Simulation summary

At the detailed balance with unit sticking on r2SCAN+rVV10//rev-vdW-DF2 level, CH3C(CH3)NH adsorbed on the Al-terminated NiAl(100) surface (remark: the same calculation in rev-vdW-DF2 missed its lab check on binding energies) shows a base-10 logarithm of the desorption rate constant in s⁻¹ at 200 °C of -9.4, a base-10 logarithm of the desorption rate constant in s⁻¹ at 300 °C of -4.6 and a base-10 logarithm of the desorption rate constant in s⁻¹ at 400 °C of -1.1.

At the detailed balance with unit sticking on r2SCAN+rVV10//rev-vdW-DF2 level, AlFI2 adsorbed on the Al-terminated Ni2Al3(10-11) surface (remark: the same calculation in rev-vdW-DF2 missed its lab check on binding energies) shows a base-10 logarithm of the desorption rate constant in s⁻¹ at 200 °C of -12.9, a base-10 logarithm of the desorption rate constant in s⁻¹ at 300 °C of -7.7 and a base-10 logarithm of the desorption rate constant in s⁻¹ at 400 °C of -4.1.

At the detailed balance with unit sticking on RPBE//rev-vdW-DF2 level, Al(N(CH3)2)2(CH3O) adsorbed on Al-terminated D023-ZrAl3(110) (remark: the same calculation in rev-vdW-DF2 missed its lab check on binding energies) shows a base-10 logarithm of the desorption rate constant in s⁻¹ at 200 °C of 3.4, a base-10 logarithm of the desorption rate constant in s⁻¹ at 300 °C of 6.5 and a base-10 logarithm of the desorption rate constant in s⁻¹ at 400 °C of 8.7.

According to detailed balance with unit sticking on RPBE//rev-vdW-DF2, the SiF2 adsorbate on Ir(100) (remark: the same calculation in rev-vdW-DF2 missed its lab check on binding energies) has a base-10 logarithm of the desorption rate constant in s⁻¹ at 200 °C of -12.6, a base-10 logarithm of the desorption rate constant in s⁻¹ at 300 °C of -7.5 and a base-10 logarithm of the desorption rate constant in s⁻¹ at 400 °C of -3.9.

According to detailed balance with unit sticking on optB88-vdW//rev-vdW-DF2, cyclo[C(CHCH3)CHCHCHCH] adsorbed on Co/Si-terminated CoSi2(110) (remark: the same calculation in rev-vdW-DF2 missed its lab check on binding energies) has a base-10 logarithm of the desorption rate constant in s⁻¹ at 200 °C of -2.3, a base-10 logarithm of the desorption rate constant in s⁻¹ at 300 °C of 1.6 and a base-10 logarithm of the desorption rate constant in s⁻¹ at 400 °C of 4.3.

According to detailed balance with unit sticking on RPBE//rev-vdW-DF2, atomic Cl adsorbed on Rh(100) (remark: the same calculation in rev-vdW-DF2 missed its lab check on binding energies) has a base-10 logarithm of the desorption rate constant in s⁻¹ at 200 °C of -18.9, a base-10 logarithm of the desorption rate constant in s⁻¹ at 300 °C of -13.1 and a base-10 logarithm of the desorption rate constant in s⁻¹ at 400 °C of -9.1.

At the detailed balance with unit sticking on r2SCAN+rVV10//rev-vdW-DF2 level, CH3CHCH2 on the Si/Ti-terminated C54 TiSi2(131) surface (a < b < c setting) (remark: the same calculation in rev-vdW-DF2 missed its lab check on binding energies) shows a base-10 logarithm of the desorption rate constant in s⁻¹ at 200 °C of 3.4, a base-10 logarithm of the desorption rate constant in s⁻¹ at 300 °C of 6.0 and a base-10 logarithm of the desorption rate constant in s⁻¹ at 400 °C of 7.7.

According to detailed balance with unit sticking on RPBE//rev-vdW-DF2, adsorbed HCN on the Al/Cu-terminated (001) facet of the η2 phase of CuAl (lattice parameters a > c > b) (remark: the same calculation in rev-vdW-DF2 missed its lab check on binding energies) has a base-10 logarithm of the desorption rate constant in s⁻¹ at 200 °C of 7.5, a base-10 logarithm of the desorption rate constant in s⁻¹ at 300 °C of 9.0 and a base-10 logarithm of the desorption rate constant in s⁻¹ at 400 °C of 10.1.

According to detailed balance with unit sticking on optB88-vdW//rev-vdW-DF2, Ni(CH2CHCH2)Cp adsorbed on Ni/Si-terminated NiSi(010) (axes b < a < c) (remark: the same calculation in rev-vdW-DF2 missed its lab check on binding energies) has a base-10 logarithm of the desorption rate constant in s⁻¹ at 200 °C of -7.9, a base-10 logarithm of the desorption rate constant in s⁻¹ at 300 °C of -3.2 and a base-10 logarithm of the desorption rate constant in s⁻¹ at 400 °C of 0.1.

According to detailed balance with unit sticking on optB88-vdW//rev-vdW-DF2, Al(C2H5)2Cl adsorbed on the Al-terminated RuAl(100) surface (remark: the same calculation in rev-vdW-DF2 missed its lab check on binding energies) has a base-10 logarithm of the desorption rate constant in s⁻¹ at 200 °C of -1.9 and a base-10 logarithm of the desorption rate constant in s⁻¹ at 300 °C of 1.6.